Nb₃W₂Al intermetallic (P4/mmm, #123)
functional: HSE06 hybrid DFT
formation enthalpy: -0.15 eV/atom

AlSrSiO₄F (C2/c, #15)
functional: r2SCAN+D3(BJ)-ATM
formation enthalpy: -3.43 eV/atom

Sr₂KO₆I (R3̄, #148)
functional: DFT (PBEsol)
formation enthalpy: -1.86 eV/atom

orthorhombic Cu₂ZnSiS₄
functional: SevenNet-l3i5 (machine-learned potential)
formation enthalpy: -0.56 eV/atom

CaZnSe₂ (calcium zinc selenide) (R3̄m, #166)
functional: r2SCAN meta-GGA
formation enthalpy: -1.36 eV/atom

Fr₂TlGaCl₆ (francium thallium gallium chloride) (Fm3̄m, #225)
functional: PET-MAD-S 1.6+D3(BJ) (machine-learned potential)
formation enthalpy: -1.80 eV/atom

IrWO5 (I4mm)
functional: DFT-LDA
remark: doubtful
formation enthalpy: -1.48 eV/atom

In₅NP₂As₂ (R3m, #160)
functional: DFT (PBEsol)
formation enthalpy: -0.03 eV/atom

NbZrSi₂Sb₂ (P4mm, #99)
functional: r2SCAN+SOC
formation enthalpy: -0.54 eV/atom

Sn₂ZrSSe₅ (P3m1, #156)
functional: DFT-LDA
remark: doubtful: it includes the strain energy of another functional's geometry
formation enthalpy: -0.72 eV/atom

B5PAs2Sb2 (Imm2)
functional: r2SCAN meta-GGA
formation enthalpy: 0.05 eV/atom

Eu₃Mg₂Cu₂P₄ (europium magnesium copper phosphide) (P3̄m1, #164)
functional: MACE-MPA-0 (machine-learned potential)
formation enthalpy: -0.94 eV/atom